Calculated properties

r2SCAN run on Tl2Sn2S3 [C2/c] finished: cell length a = 14.47 Å, cell length b = 8.123 Å, lattice constant c = 7.111 Å